Formula & Case & Method & Remark & Isotropic ²⁷Al HFCC [MHz] & ²⁷Al dipolar hyperfine coupling b (A∥ = a_iso + 2b) [MHz] \\
\hline
alpha-Al2O3 & H_i–H_i center, charge -1, spin 1/2, about C1 symmetry, nucleus: Al with 6 O at 1.87 to 2.00 Å and 1 H at 1.91 Å, 1.91 Å from the atom with the most spin & PBEsol on HSE06 geometries & this charge is never the stable one; the isotropic part lacks core polarization & -16.5 & 3.46 \\
w-AlN & point defect Va_N, charge 0, spin 1/2, about Cs symmetry, nucleus: Al with 4 N at 1.88 to 1.90 Å, 5.89 Å from the atom with the most spin, mean of 2 alike & r2SCAN on HSE06 geometries & the isotropic part lacks core polarization & 10.8 & 1.09 \\